- W7PoO24 [P-1, No. 2]: r2SCAN+U volume 13 Å³ per atom
- Ca2Ni3O8 [R-3m, No. 166]: a learned potential, on slabs that it relaxed and DFT didn't average surface energy of the equilibrium crystal shape from slabs relaxed with a machine-learned potential rather than DFT 1.37 J/m^2, percentage area of the dominant form in the equilibrium habit, from slabs optimised with a machine-learned interatomic potential and not DFT 25 %, flatness of the equilibrium crystal shape from slabs relaxed with a machine-learning potential rather than DFT 1.11, equilibrium morphology elongation (slabs optimised with an ML potential, not with DFT) 1, sphericity of the equilibrium crystal shape from slabs relaxed with a machine-learning potential rather than DFT 0.96